Calculated properties

formula	case	theory	remark	result
clean (110) facet of GaSb	etch step *GaBr + HBr(g) → *GaBr-Br + H (on 1 Sb), where Br is shared with Ga (HBr splitting its H-Br bond; once the site has reacted with 1 HBr), 1.58 nm² cell	r2SCAN+rVV10	the molecule first splits at other atoms; the saddle covers only a later part of the step; charges from the smooth valence density	Bader charge of the reacting Ga atom at the transition state 0.77 e; Bader charge of the reacting Sb atom at the transition state 0.08 e; Bader charge of the reacting Br atom at the transition state -0.60 e; Bader charge of the reacting H atom at the transition state -0.24 e
GaF3(01-12) at its fivefold site	ligand transfer F* + SOCl2 → Cl* + SOFCl, which hands Cl to a top Ga atom (originally bonded to 5 F), 2.01 nm² cell	r2SCAN+rVV10	-	Bader charge of the reacting Ga atom at the transition state 2.12 e; Bader charge of the reacting F atom at the transition state -0.70 e; Bader charge of the reacting S atom at the transition state 1.99 e; Bader charge of the reacting Cl atom at the transition state -0.57 e